- BaCa2F7 in No. 12: r²SCAN distance to the valence top of the other spin 0.19 eV
- BeF6Na2Rb in No. 15: r²SCAN distance to the valence top of the other spin 0.01 eV
- F6LiRbRu in No. 149: r²SCAN distance to the valence top of the other spin 0.76 eV
- F6FeInRb in No. 5: r2SCAN+U distance to the valence top of the other spin 1.95 eV
- F8GdLaLi2 in No. 82: r²SCAN distance to the valence top of the other spin 0.27 eV
- K6CuF12 in R-3: r²SCAN distance to the valence top of the other spin 0.55 eV
- Cs3AcF7 in Cm: r²SCAN distance to the valence top of the other spin 0.02 eV
- GdLaO8P2 in No. 119: r²SCAN distance to the valence top of the other spin 0.00 eV